We ran r²SCAN+rVV10 on Ni2MnSe3 [P21/m] and found that its N_3d(E_F) of Ni in states/(eV·Ni atom) is 0.76, its N_3d(E_F) of Mn in states/(eV·Mn atom) is 0.25 and its N_4p(E_F) of Se in states/(eV·Se atom) is 0.41.
When Ac3Ni2MnO9 [P-3m1] is calculated with r²SCAN+U, the N_3d(E_F) of Ni in states/(eV·Ni atom) is 0.11, the N_3d(E_F) of Mn in states/(eV·Mn atom) is 0.075, the N_6d(E_F) of Ac in states/(eV·Ac atom) is 0.001, the N_5f(E_F) of Ac in states/(eV·Ac atom) is 0.001 and the N_2p(E_F) of O in states/(eV·O atom) is 0.077.
When HfPdZn11 [C2/m] is calculated with r2SCAN, the N_5d(E_F) of Hf in states/(eV·Hf atom) is 0.99, the N_4d(E_F) of Pd in states/(eV·Pd atom) is 0.17 and the N_3d(E_F) of Zn in states/(eV·Zn atom) is 0.007.
We ran r2SCAN on YMg9Au3 [C2/m] and found that its N_4d(E_F) of Y in states/(eV·Y atom) is 1.79 and its N_5d(E_F) of Au in states/(eV·Au atom) is 0.077.
When PdTi3S6 [P-31c] is calculated with r2SCAN, the N_4d(E_F) of Pd in states/(eV·Pd atom) is 0.57, the N_3d(E_F) of Ti in states/(eV·Ti atom) is 0.43 and the N_3p(E_F) of S in states/(eV·S atom) is 0.14.
We ran r2SCAN on Mg6In5Ga [Cmmm] and found that its N_5s(E_F) of In in states/(eV·In atom) is 0.093, its N_5p(E_F) of In in states/(eV·In atom) is 0.44, its N_4s(E_F) of Ga in states/(eV·Ga atom) is 0.089 and its N_4p(E_F) of Ga in states/(eV·Ga atom) is 0.47.
We ran r2SCAN on CaTaNbIr2 [I-4m2] and found that its N_3d(E_F) of Ca in states/(eV·Ca atom) is 0.37, its N_5d(E_F) of Ta in states/(eV·Ta atom) is 0.62, its N_4d(E_F) of Nb in states/(eV·Nb atom) is 0.69 and its N_5d(E_F) of Ir in states/(eV·Ir atom) is 0.18.
When La3FeSn [Pm-3m] is calculated with r2SCAN, the N_5d(E_F) of La in states/(eV·La atom) is 0.41, the N_4f(E_F) of La in states/(eV·La atom) is 0.066, the N_3d(E_F) of Fe in states/(eV·Fe atom) is 0.44, the N_5s(E_F) of Sn in states/(eV·Sn atom) is 0.004 and the N_5p(E_F) of Sn in states/(eV·Sn atom) is 0.14.
When LaMg3Ni2 [C2/m] is calculated with r2SCAN, the N_5d(E_F) of La in states/(eV·La atom) is 0.78, the N_4f(E_F) of La in states/(eV·La atom) is 0.083 and the N_3d(E_F) of Ni in states/(eV·Ni atom) is 0.37.
We ran r2SCAN on LaAgZn3 [Cmcm] and found that its N_5d(E_F) of La in states/(eV·La atom) is 1.69, its N_4f(E_F) of La in states/(eV·La atom) is 0.16, its N_4d(E_F) of Ag in states/(eV·Ag atom) is 0.052 and its N_3d(E_F) of Zn in states/(eV·Zn atom) is 0.010.
We ran r2SCAN on Zr5MnSb2 [I4/mcm] and found that its N_4d(E_F) of Zr in states/(eV·Zr atom) is 0.80, its N_3d(E_F) of Mn in states/(eV·Mn atom) is 0.32, its N_5s(E_F) of Sb in states/(eV·Sb atom) is 0.007 and its N_5p(E_F) of Sb in states/(eV·Sb atom) is 0.081.
When Rh2VIn [P4/mmm] is calculated with r2SCAN, the N_4d(E_F) of Rh in states/(eV·Rh atom) is 0.39, the N_3d(E_F) of V in states/(eV·V atom) is 0.91, the N_5s(E_F) of In in states/(eV·In atom) is 0.016 and the N_5p(E_F) of In in states/(eV·In atom) is 0.13.